r2SCAN+rVV10 predicts that Y6Si2AsTe3 [C2/m] has an absorption of a small sphere in water (400 to 700 nm) of 13 μm²/μm³ and an absorption of a small sphere in water (700 to 1350 nm) of 4.5 μm²/μm³.

r2SCAN gives GaRh2Y6 [#71] an absorption of a small sphere in water (400 to 700 nm) of 18 μm²/μm³ and an absorption of a small sphere in water (700 to 1350 nm) of 5.1 μm²/μm³.

r2SCAN predicts that AlZn2Au2MgSc2 [#115] has an absorption of a small sphere in water (400 to 700 nm) of 18 μm²/μm³ and an absorption of a small sphere in water (700 to 1350 nm) of 4.8 μm²/μm³.

r2SCAN gives Ag2Mg4Y [#65] an absorption of a small sphere in water (400 to 700 nm) of 16 μm²/μm³ and an absorption of a small sphere in water (700 to 1350 nm) of 4.4 μm²/μm³.

r2SCAN gives AlNi3Mg2 [#166] an absorption of a small sphere in water (400 to 700 nm) of 21 μm²/μm³ and an absorption of a small sphere in water (700 to 1350 nm) of 4.0 μm²/μm³.

r2SCAN gives CuIr2Rh [#12] an absorption of a small sphere in water (400 to 700 nm) of 9.0 μm²/μm³ and an absorption of a small sphere in water (700 to 1350 nm) of 1.7 μm²/μm³.

r2SCAN+rVV10 predicts that Ag4Sr2GeSb3 [#115] has an absorption of a small sphere in water (400 to 700 nm) of 17 μm²/μm³ and an absorption of a small sphere in water (700 to 1350 nm) of 6.9 μm²/μm³.

r2SCAN predicts that Ni2CrB4 [#71] has an absorption of a small sphere in water (400 to 700 nm) of 14 μm²/μm³ and an absorption of a small sphere in water (700 to 1350 nm) of 5.2 μm²/μm³.

r2SCAN predicts that PtRhMn6 [#123] has an absorption of a small sphere in water (400 to 700 nm) of 12 μm²/μm³ and an absorption of a small sphere in water (700 to 1350 nm) of 2.9 μm²/μm³.

r2SCAN predicts that Y6P3Se2S [#12] has an absorption of a small sphere in water (400 to 700 nm) of 9.0 μm²/μm³ and an absorption of a small sphere in water (700 to 1350 nm) of 28 μm²/μm³.

r2SCAN+rVV10 predicts that CrMnS4 [#10] has an absorption of a small sphere in water (400 to 700 nm) of 13 μm²/μm³ and an absorption of a small sphere in water (700 to 1350 nm) of 8.4 μm²/μm³.

r2SCAN predicts that MoWB2 [#109] has an absorption of a small sphere in water (400 to 700 nm) of 13 μm²/μm³ and an absorption of a small sphere in water (700 to 1350 nm) of 3.6 μm²/μm³.

r2SCAN predicts that Pd2Sr3Ba2 [#12] has an absorption of a small sphere in water (400 to 700 nm) of 37 μm²/μm³ and an absorption of a small sphere in water (700 to 1350 nm) of 7.8 μm²/μm³.

r2SCAN+rVV10 predicts that antiperovskite PbSr3O [#221] has an absorption of a small sphere in water (400 to 700 nm) of 12 μm²/μm³ and an absorption of a small sphere in water (700 to 1350 nm) of 4.6 μm²/μm³.

r2SCAN gives Pt2NiCo [#47] an absorption of a small sphere in water (400 to 700 nm) of 12 μm²/μm³ and an absorption of a small sphere in water (700 to 1350 nm) of 3.4 μm²/μm³.

r2SCAN gives Mg5Ca2P3N2 [#139] an absorption of a small sphere in water (400 to 700 nm) of 2.5 μm²/μm³ and an absorption of a small sphere in water (700 to 1350 nm) of 14 μm²/μm³.